When intermetallic Au3Ag3Ga2 [P-6m2] is calculated with LDA, the density of states within about 0.2 eV of the Fermi level is 0.359 states/eV per atom.

When Ni4SiGe3 [Pm] is calculated with WC, the density of states within about 0.2 eV of the Fermi level is 0.285 states/eV per atom.

When stannite SnFeCu2S4 is calculated with PBE, the density of states within about 0.2 eV of the Fermi level is 0.343 states/eV per atom, the spin polarisation near the Fermi level is -59.89 % and the largest spin moment on one atom is 3.116 μB.

When TaGeC2 [P63mc] is calculated with r2SCAN, the density of states within about 0.2 eV of the Fermi level is 0.285 states/eV per atom.

We ran PBE on an ultrathin sheet of iron bismuth selenide (FeBi2Se4) and found that its density of states within about 0.2 eV of the Fermi level is 0.783 states/eV per atom, its spin polarisation near the Fermi level is -3.81 % and its largest spin moment on one atom is 0.499 μB.

We ran r2SCAN on BaPd2SbBi [Pmm2] and found that its density of states within about 0.2 eV of the Fermi level is 0.515 states/eV per atom.

We ran PBE+D3 on GaIn2SeS3 [P3m1] and found that its density of states within about 0.2 eV of the Fermi level is 0.426 states/eV per atom.

We ran PW91 on gold platinum tin oxide (Au2PtSnO4) [P-3m1] and found that its density of states within about 0.2 eV of the Fermi level is 0.328 states/eV per atom.

We ran PBEsol on Nb3TaCN3 [R3m] and found that its density of states within about 0.2 eV of the Fermi level is 0.416 states/eV per atom.

When intermetallic CoCuAl2 [Cmme] (+3% biaxial strain in the (001) plane, other dimensions held) is calculated with PBE, the density of states within about 0.2 eV of the Fermi level is 0.138 states/eV per atom.

When Pt3Ga [Pm-3m] (on the lattice of Fe3Ga) is calculated with AM05, the density of states within about 0.2 eV of the Fermi level is 0.393 states/eV per atom and the mean Fermi velocity is 4.975 10⁵ m/s.

When intermetallic ZrNiAl [P-62m] is calculated with LDA, the density of states within about 0.2 eV of the Fermi level is 0.516 states/eV per atom.

We ran WC on tantalum molybdenum nitride (TaMoN) [P3m1] (on the lattice of HfMoN) and found that its density of states within about 0.2 eV of the Fermi level is 0.665 states/eV per atom and its mean Fermi velocity is 5.096 10⁵ m/s.

We ran PBEsol on intermetallic TiTaCoAl [Pmmm] and found that its density of states within about 0.2 eV of the Fermi level is 1.049 states/eV per atom and its mean Fermi velocity is 3.397 10⁵ m/s.

We ran optB88-vdW on TiReSi [P-62m] and found that its density of states within about 0.2 eV of the Fermi level is 0.246 states/eV per atom.

When hafnium titanium vanadium nitride (Hf2TiVN4) [P4mm] (at 8 GPa) is calculated with r2SCAN, the density of states within about 0.2 eV of the Fermi level is 0.472 states/eV per atom.

We ran WC on intermetallic FeCo2Ni4Au [Pmm2] and found that its density of states within about 0.2 eV of the Fermi level is 1.002 states/eV per atom, its spin polarisation near the Fermi level is -67.49 % and its largest spin moment on one atom is 2.679 μB.

When HfTa2C3 [P-3m1] (-2.4% biaxial strain in the (0001) plane) is calculated with PBE, the density of states within about 0.2 eV of the Fermi level is 0.282 states/eV per atom, the energy relative to the unstrained cell is 27.07 meV/atom and the mean in-plane stress, positive in tension is -15.38 GPa.

When chromium aluminum hafnium nitride (CrAlHfN3) [I4mm] is calculated with WC, the density of states within about 0.2 eV of the Fermi level is 0.171 states/eV per atom, the spin polarisation near the Fermi level is -42.00 % and the largest spin moment on one atom is 2.223 μB.

We ran PBE on NbTaCN [P4/mmm] (+4.5% uniaxial strain along [001]) and found that its density of states within about 0.2 eV of the Fermi level is 0.400 states/eV per atom, its mean Fermi velocity is 8.047 10⁵ m/s, its energy relative to the unstrained cell is 35.39 meV/atom and its uniaxial stress, positive in tension is 21.74 GPa.

When face-centered cubic Rh (at 3 GPa) is calculated with PBEsol, the density of states within about 0.2 eV of the Fermi level is 1.249 states/eV per atom and the mean Fermi velocity is 6.285 10⁵ m/s.

When Nb2CN [R-3m] is calculated with LDA, the density of states within about 0.2 eV of the Fermi level is 0.317 states/eV per atom and the mean Fermi velocity is 7.341 10⁵ m/s.

We ran PBEsol on TaTiGe2Si2 [C2] and found that its density of states within about 0.2 eV of the Fermi level is 0.281 states/eV per atom.

When intermetallic Nb3Ta3PtAl [R3] (+0.75% biaxial strain in the (0001) plane) is calculated with PBEsol, the density of states within about 0.2 eV of the Fermi level is 1.333 states/eV per atom, the energy relative to the unstrained cell is 1.569 meV/atom and the mean in-plane stress, positive in tension is 2.181 GPa.